DFT results

Q: What does r²SCAN+rVV10 give for Ag2HgSnTe4 (I-4)?
A: The volume is 33.4 Å³ per atom.

Task: estimate the DFT-r2SCAN result for Ti5Al11 (C2/m).
Answer: volume 15.7 Å³ per atom

Task: estimate the DFT-r2SCAN result for Ba2Nb7O8S2 (I4/mmm).
Answer: volume 15.4 Å³ per atom

Q: What does DFT-r2SCAN give for Al3(CN2)3N (R3)?
A: The volume is 13.8 Å³ per atom.

Q: What does r²SCAN+rVV10 give for Tl4In3AlS8 (Cc)?
A: The volume is 26.8 Å³ per atom.

Task: estimate the r²SCANh result for Ba31CaTi7SiN32 (P1).
Answer: volume 20.8 Å³ per atom

Q: What does r²SCAN+rVV10 give for Ca3AlAs3 (Pnma)?
A: The volume is 24.3 Å³ per atom.

Q: What does DFT-r2SCAN give for CoGa5(BO3)6 (P-1)?
A: The volume is 8.4 Å³ per atom.

Q: What does r²SCAN+rVV10 give for SrMg4Te5 (P213)?
A: The volume is 33.6 Å³ per atom.

Q: What does DFT-r2SCAN give for Pt5Cd2AlSi7 (Imm2)?
A: The volume is 17.0 Å³ per atom.

Task: estimate the r²SCAN+rVV10 result for Cu3TaPdTe4 (P-43m).
Answer: volume 24.3 Å³ per atom

Task: estimate the r²SCAN+rVV10 result for TaW2In (P4/nmm).
Answer: volume 18.3 Å³ per atom